{"formula": "BaSrNbTiO6", "sg": "Pmmm", "xc": "MACE-MPA-0 (machine-learned potential)", "formation enthalpy [eV atom⁻¹]": -3.1}
{"formula": "ZrMo3N4", "sg": "P-3m1", "xc": "SevenNet-0 (machine-learned potential)", "formation enthalpy [eV atom⁻¹]": -0.7}
{"formula": "Zn2SeTe", "sg": "R3m", "xc": "TPSS", "remark": "doubtful: it includes the strain energy of another functional's geometry", "formation enthalpy [eV atom⁻¹]": -0.5}
{"formula": "NiAs2Se6", "sg": "P-31m", "xc": "RPBE", "formation enthalpy [eV atom⁻¹]": 0.1}